DFT results

| Crystal | Symmetry | System | Method | Remark | Result | measured |
|---|---|---|---|---|---|---|
| VFeIrRh | I-4m2 | neutral Ir vacancy, 32-atom cell, from the pure elements | r2SCAN | doubtful | E_form 2.9 eV | - |
| monoclinic Ni2PtFe4Mn(010) slab | Cm | 6.8 Å slab | r2SCAN | - | DOS within ~0.2 eV of EF 0.688 states/eV per atom; spin polarization around the Fermi energy -60.53 %; maximum local spin moment 4.165 μ_B | - |
| rhombohedral CdAt2 | R-3m | nanosheet, 1L | LAK | - | harmonic average of the effective mass of holes over crystal directions 0.507 m0 | - |
| hexagonal Ag3Te | P63/mmc | - | LDA | - | DOS within ~0.2 eV of EF 0.213 states/eV per atom | - |
| tetragonal V2NbTa3C6 | P4mm | Ti_V (site 1 of 2), 1 out of 8 | HSE06 | - | DOS within ~0.4 eV of EF 0.292 states/eV per atom | - |
| trigonal TiWSiC3(11-20) slab | P3m1 | 4.7 Å slab | r2SCAN | - | E_vac − E_CBM 4.3 eV | - |
| In5N2PAs2 | Imm2 | (100) surface, 3.9 Å film | HSE06 | doubtful: it includes the strain energy of another functional's geometry | surface formation energy 0.5 J/m² | - |
| tetragonal CrNa2KO4(100) slab | I-42m | 8.6 Å slab | HSE06 | - | maximum local spin moment 0.851 μ_B | - |
| cubic MnTa3 | Pm-3n | neutral Mn_Ta, 32-atom supercell | r2SCAN | - | DOS within ~0.4 eV of EF 0.954 states/eV per atom | - |
| orthorhombic Ca2SrTe3(010) slab | Immm | 6.4 Å slab | r2SCAN+D3(BJ)-ATM | - | E_vac − E_CBM 2.6 eV | - |
| tetragonal Ni7Co2FeMn2 | P4mm | - | r2SCAN | - | unit-cell parameter a 3.508 Å; unit cell dimension c 10.85 Å | - |
| rhombohedral Bi2AuAs | R3m | Sn_Bi (site 1 of 2), 12.5% Sn substitution | r2SCAN+SOC | - | DOS within ~0.4 eV of EF 0.435 states/eV per atom | - |
| tetragonal Pd5ScS | P4/mmm | neutral Sc_i, 28-atom supercell | MS-B86bl | - | DOS within ~0.4 eV of EF 0.383 states/eV per atom | - |
| tetragonal SnAg2Au(100) slab | I-4m2 | 4.3 Å slab | MS-PBEl | doubtful: it includes the strain energy of another functional's geometry | surface formation energy 0.7 J/m² | - |
| TaRh3 | P63/mmc | (0001) surface, 11.0 Å film | HSE06 | - | DOS within ~0.2 eV of EF 0.981 states/eV per atom | - |
| orthorhombic TaGaO4 | Pbcn | - | MACE-MPA-0 (machine-learned potential) | - | B0 217 GPa | - |
| hexagonal Ti3GeN2 | P63/mmc | - | HSE06 | - | DOS within ~0.4 eV of EF 0.339 states/eV per atom | - |
| ZrSnS4 | - | sheet | r2SCAN | - | ionization potential 7.0 eV | - |
| orthorhombic LaInO3 | Pnma | - | DD-RSH-CAM | - | computed widest band gap in the vicinity of the Fermi level 5.423 eV; computed E_gap (HOMO-LUMO) 5.423 eV | - |
| tetragonal Au3BaSi | I4mm | Zn_Au (9-fold site), 1 out of 15 | HSE06 | - | DOS within ~0.4 eV of EF 0.323 states/eV per atom | - |
| tetragonal Al2RhFe(110) slab | P4/mmm | 4.1 Å slab | BEEF-vdW | - | DOS within ~0.2 eV of EF 0.547 states/eV per atom; spin polarization around the Fermi energy -8.35 %; maximum local spin moment 2.250 μ_B | - |
| CdZn2S2Se | R3m | (11-20) surface, 7.9 Å film | MVS | - | E_vac − E_CBM 3.4 eV | - |
| orthorhombic CoW5Ta6 | Immm | - | PET-OMat-S (machine-learned potential) | - | G_VRH 81.61 GPa; Hill Young's modulus EH 219.0 GPa; maximum zone-centre vibrational frequency of the computational cell 196.0 cm-1; Poisson's ratio (Hill) 0.342; isotropic aggregate VP 4.452 km/s; polycrystalline shear wave velocity 2.184 km/s | - |
| YFeB | P4/nmm | (100) surface, 3.5 Å film | PBEsol | - | workfunction 4.0 eV | - |
| InTi5 | - | (010)-cut slab, thickness ≈ 12 Å, Nb substituted for the outermost Ti | HSE06 | - | workfunction 4.8 eV | - |
| rhombohedral WV4(11-20) slab | R-3m | 8.5 Å slab | HSE06 | doubtful: it includes the strain energy of another functional's geometry | surface formation energy 2.8 J/m² | - |
| monoclinic In2PAs | Cm | - | r2SCAN | - | mean atomic volume 27 Å^3/atom | - |
| sphalerite-type CdTe | - | Nb_Cd, 12.5% Nb substitution | PBEsol+SOC | - | net spin magnetisation per cell 2.924 μ_B; maximum local spin moment 1.716 μ_B; magnitude of the largest atomic orbital magnetic moment 0.046 μ_B | - |
| monoclinic PdGeBi(100) slab | C2/m | 8.8 Å slab | optPBE-vdW | - | DOS within ~0.2 eV of EF 0.392 states/eV per atom | - |
| hexagonal MgCsI3(10-10) slab | P63/mmc | 7.0 Å slab | sX-LDA | - | computed bandgap 4.0 eV | bulk MgCsI3 (CsNiCl3 type, P63/mmc): band gap = 4.8 eV (approximate value) |
| cubic V2HfO7 | Pa-3 | - | HSE06 | - | computed widest band gap in the vicinity of the Fermi level 4.144 eV; computed E_gap (HOMO-LUMO) 4.144 eV | - |
| cubic CoRuZrHf | F-43m | - | PET-OMat-S (machine-learned potential) | - | mean atomic volume 17 Å^3/atom | - |